Compound & Space group & Functional & Volume [Å³ per atom] \\
\hline
Cd$_6$Se$_3$Te$_2$S & P31m & HISS & 30 \\